First-principles data

The (10-11) surface of YSi2 [P6/mmm] (10.4 Å film) was studied in r2SCAN+SOC, where its density of states within about 0.2 eV of the Fermi level equals 0.417 states/eV per atom.

Within MACE-MPA-0 (machine-learned potential), the (100) surface of ThFe2Si2 [I4/mmm] (8.0 Å film) is found to have a surface energy of 1.84 J/m2.

The (100) surface of CrB-type LaGa [Cmcm] (4.5 Å film) was studied in PBEsol, where its surface energy equals 1.06 J/m2.

NbMoS2Se2 [Imm2] was studied in HSE06+D3(BJ), where its density of states within about 0.4 eV of the Fermi level equals 0.247 states/eV per atom.

Within r2SCAN, a neutral N vacancy (site 1 of 3) in Ti6N5 [C2/m] (33-atom cell) is found to have a density of states within about 0.4 eV of the Fermi level of 0.421 states/eV per atom.

Within HSE06, a neutral Sr-on-Tl antisite (site 2 of 2) in SrTl2SnCl6 [R3] (30-atom cell) is found to have a mean outward shift of the defect site's first shell of neighbours of -0.369 Å and a largest shift of a host atom of 1.520 Å.

Within rev-vdW-DF2, S7 Se1 Sn1 W3 [P3m1, No. 156] is found to have a density of states within about 0.4 eV of the Fermi level of 0.079 states/eV per atom.

Within PET-OMat-S (machine-learned potential), Hf4 Ni1 Si1 [P4/mcc, No. 124] (remark: without LO-TO splitting) is found to have a highest zone-center phonon frequency of 326 cm-1.

Within AM05, the (010) surface of NbWAl6 [C2/m] (3.9 Å film) is found to have a work function of 3.97 eV.

Al1 Cu1 Zn2 [I4/mmm, No. 139] was studied in HSE06, where its density of states within about 0.2 eV of the Fermi level equals 0.258 states/eV per atom and its mean Fermi velocity equals 12.94 10⁵ m/s.

ordered CdS0.75Se0.25 [Pmmm, No. 47] was studied in LDA, where its theoretical band gap equals 0.00 eV.

A Sr_Ca center (next to 4 Ca and 12 Pt) in Ca3 La1 Pt8 [Cm, No. 8] (1 in 9) was studied in PBEsol, where its density of states within about 0.4 eV of the Fermi level equals 0.592 states/eV per atom.

Within r2SCAN+rVV10, Pb7 S3 Se4 [C2/m, No. 12] is found to have a volume of 27.7 Å³/atom.

Within r2SCAN+D3(BJ), an atomically thin sheet of Mo2 S6 Ta1 [Cm, No. 8] (1 layer) is found to have a cleavage energy of 0.49 J/m2.

A Sn_i^0 center in Mg1 Sn2 Y1 [I4/mmm, No. 139] (36-atom cell) was studied in r2SCAN+rVV10, where its density of states within about 0.4 eV of the Fermi level equals 0.430 states/eV per atom.

Sc4AuGa3 [P4/mmm] was studied in r2SCAN, where its lattice constant a equals 3.370 Å and its lattice constant c equals 13.30 Å.

A neutral Ni-on-Cu antisite (next to 4 Al, 6 Cu and 2 Ni) in NiCu5Al2 [P4/mmm] (32-atom cell) was studied in PBEsol, where its density of states within about 0.4 eV of the Fermi level equals 0.398 states/eV per atom.

An Au_Ag center (site 1 of 3) in Ag5 Cu4 [R3, No. 146] (20% Au) was studied in r2SCAN, where its density of states within about 0.4 eV of the Fermi level equals 0.272 states/eV per atom.

Within SCAN+rVV10, HfZrV4 [F-43m] is found to have a density of states within about 0.4 eV of the Fermi level of 1.846 states/eV per atom.

The (100) surface of V4Rh5 [I4/mmm] (8.0 Å film) was studied in r2SCAN, where its work function equals 4.25 eV.

Within MS-B86bl, Cu1 P2 Zr1 [P4/nmm, No. 129] (remark: doubtful: it includes the strain energy of another functional's geometry) is found to have a formation energy of -0.78 eV/atom.

Ag3 Ca3 Pd1 Sr1 [Pmm2, No. 25] was studied in PBEsol, where its volume equals 24.4 Å³/atom.

A V_S^0 center (site 1 of 8) in S8 Sn3 Ti1 [P3m1, No. 156] (48-atom cell) was studied in HSE06+D3(BJ) (remark: doubtful), where its theoretical widest gap near the Fermi level equals 0.805 eV.

Within vdW-DF2, a Cu_Ru^0 center in Al4 Co2 Cu1 Ru1 [I4/mmm, No. 139] (32-atom cell, from the pure elements) is found to have a formation energy of 1.11 eV.